T-phase (P4mm) BaTiO3 (001) layer between two grounded Au (001) contacts, 16 cation planes thick, ending in TiO2 below and BaO above, fcc Au strained to fit the film, abrupt single-domain model, polarized toward the top interface, reached by spontaneous reversal from the opposite polarity, at the interface that the polarization points away from
functional: r²SCAN+rVV10
remark: not checked against measurements
number of contacts from film O to electrode Au, normalized by interface area: 12.7 per nm²
d_min(O_film–Au_electrode): 2.38 angstrom
average contact length d_avg from oxygen in the film to gold in the electrode: 2.38 angstrom
number of contacts from film Ti to electrode Au, normalized by interface area: 25.4 per nm²
d_min(Ti_film–Au_electrode): 3.20 angstrom
average contact length d_avg from titanium in the film to gold in the electrode: 3.20 angstrom